We ran r²SCAN on V8CrMo3 [No. 12] and found that its computed energy band gap is 0.00 eV.

When EuGe3 [P63/mmc] is calculated with PBEsol, the E_f is -0.47 eV atom⁻¹.

We ran PBEsol on CdIn2SiO6 [No. 146] (uniaxially strained by +3% along [0001]) and found that its strain energy is 5.928 meV atom⁻¹ and its stress along the uniaxial loading direction (positive for tension) is 5.871 GPa.

We ran r²SCAN on HfV3Mo2Ge4 [Amm2] and found that its computed energy band gap is 0.00 eV.